{"formula": "tetragonal Ti2Mo2Rh (110)", "sg": "I4/mmm", "case": "8.8 Å thick", "xc": "r²SCAN", "mean distance to the nearest neighbour [Å]": 2.588, "distance between the film's outermost nuclei [Å]": 6.577, "shortest distance between two atoms [Å]": 2.514}